Simulation summary

According to optB88-vdW//rev-vdW-DF2, the reaction N2H4* → NH2NH* + H* on Ru(0001) precovered with 9.8 NH per nm² (1.02 nm² cell) (remark: not checked against measurements; the layer rearranges into a higher form than its reference, and a lower one may exist) has a reaction energy with each species adsorbed separately of 0.52 eV.
At the RPBE//rev-vdW-DF2 level, Ir(CH$_3$CH(CH$_2$)CH$_3$)F$_5$ on the mixed Al/Ir termination of IrAl(110) (remark: the same calculation in rev-vdW-DF2 missed its lab check; a bond is so stretched that an adsorbate may be little more than its pieces; some starts fell apart, so it may be short-lived) shows an E$_{form}$ using solid Ir and CH$_4$, HF and H$_2$ gases as references of 5.34 eV.
According to r²SCAN+rVV10, a regular Al-O bond near the interface of Al2O3 on Al0.25Ga0.75N(0001) (1.6 Å into the amorphous Al2O3 from interface 1, the Ga face, (0001), of Al0.25Ga0.75N against Al2O3, total charge 0, reaction: Al-O + H2 → Al-H + H-O) (remark: one path at one site in one model; the end is hardly a minimum; not checked against measurements) has a final-state energy relative to the isolated neutral site and gas-phase H$_2$ of 2.02 eV.
At the HSE06 level, a Ga interstitial in monoclinic Ga$_2$O$_3$ (in its lowest form at each charge) (remark: not checked against measurements) shows a ΔV$_{rel}$ (q = +3, E$_F$ = E$_V$) of 16.8 Å^3, a ΔV$_{rel}$ (q = +3, E$_F$ = E$_C$) of 39.1 Å^3, a change in formation energy per unit tensile biaxial strain in the (001) plane for charge state +3 with the Fermi level at the valence band maximum of -240 meV/% and a strain derivative of the defect formation energy under uniaxial tension along [100], charge state +3, Fermi level at the VBM of -78 meV/%.
At the rev-vdW-DF2//r²SCAN+rVV10 level, MoCl5 adsorbed on a full inhibitor layer of 1-octanethiol (bound by OctSH + OH* → C8H17S* + H2O; 4.5 per nm²) on a-Al$_2$O$_3$ (7.2 OH/nm²) (1.11 nm² cell) (remark: not checked against measurements; one patch of a glass that a learned potential made; the slab has a lower form) shows a molecular E$_{ads}$, negative for exothermic adsorption of -0.45 eV.
According to vdW-DF2, the ZrCl$_4$/RuAl(110) adsorption system with a bare substrate (coverage 1.00 per nm², intact) has a d$_{min}$(Zr_ads-Ru_surf) of 2.53 Å.
According to PBEsol, hexagonal wurtzite GaN having Mg on 6.25% of its cation sites and compensating vacancies on 2.08% of its N sites (stress-free, one quasi-random Ga45Mg3N47 cell) (remark: not checked against measurements) has an a lattice parameter of 3.202 Å and a lattice constant c of 5.199 Å.
At the r²SCAN level, C on O's site next to Mg on Zr's site in monoclinic ZrO2 (P21/c) (charge +2, at a 3-fold site of O, C1 symmetry, atom: the defect's C, with 2 O, 1 Mg and 2 Zr as neighbours) shows a single-atom spring constant k$_{max}$ along the stiffest direction with all other atoms clamped of 49.6 eV/Å², a middle eigenvalue of the on-site force-constant matrix with all other atoms held fixed of 34.7 eV/Å² and an on-site force constant along the softest direction (all other atoms fixed) of 12.0 eV/Å².
According to r²SCAN, an O atom (bonded to 3 Ga; 3.20 Å from the defect) at interstitial H (charge +1; as a hydroxyl; nearest metals Ga at 2.4 Å, Ga at 2.5 Å, In at 2.6 Å, In at 2.9 Å and In at 3.1 Å) in amorphous In-Ga oxide (In:Ga = 1:2) (remark: not checked against measurements; a learned potential made the glass; without the cell's charged background, about 0.2 eV higher per unit of positive charge; with the core hole its sign may differ) has an O 1s XPS binding energy shift (initial-state approximation) referenced to the mean of all O sites in the defect-free film of 0.57 eV and an O 1s BE shift (initial state only, same atom, defective minus pristine) of 0.10 eV.
At the PBEsol level, the band of the C-H stretch of CH3 bonded to N (the 2nd highest in wavenumber of 3 such; one mode per cell) at the reacting site after the step Hf(NEtMe)4 → Hf(NEtMe)3* + NEtMe* on bare beta-Si$_3$N$_4$ (0001) (1.5 nm² cell) (remark: not checked against measurements; the product may have lower forms) shows an infrared intensity per cell for polarization perpendicular to the surface of 7.4 km/mol.
At the a collision-limit estimate on ωB97M-V//PBE0-D3(BJ) level, the gas-phase reaction ReCp(CO)2(NH3) → ReCp(CO)2 + NH3 (remark: not checked against measurements) shows an upper limit of log10 k∞ (k∞ in s⁻¹) at 200 °C of 0.4, an upper limit of log10 k∞ (k∞ in s⁻¹) at 300 °C of 3.4 and an upper limit of log10 k∞ (k∞ in s⁻¹) at 400 °C of 5.5.
According to RPBE//rev-vdW-DF2, the surface reaction Al(CH$_3$)I_ads → AlI_ads + CH$_3$_ads at the Al/Sc-terminated (111) surface of Al$_3$Sc has a transition-state energy relative to the adsorbed reactant of 1.21 eV.